Within r2SCAN, Cu1 Pd1 Si2 Zr1 (#119) is found to have an elastic constant (C11) of 236 GPa, an elastic constant (C12) of 118 GPa, an elastic constant (C13) of 129 GPa, an elastic constant (C33) of 279 GPa, an elastic constant (C44) of 90.4 GPa and an elastic constant (C66) of 94.2 GPa.